Computed values

Calculations on argutite (GeO2) (started as Pnnm) with PBE+D3(BJ) yield an energy difference ΔE vs. the rutile-type polymorph of 0.000 meV per atom.